DFT results

Zr3CN (R3c)
functional: SCAN
density of states within about 0.4 eV of the Fermi level: 0.588 states/eV per atom

β-Ge3N4 (P63/m), neutral Cu interstitial, 28-atom cell
functional: DFT (LDA)
theoretical widest gap near the Fermi level: 1.692 eV
theoretical gap between filled and empty levels: 0.000 eV

InGa2AlSb4 (Ima2)
functional: DFT (LDA)
volume: 29 Å³ per atom

Cd4SeTe3 (Cm)
functional: DFT-PBE
hole mass (harmonic mean over directions): 0.145 m_e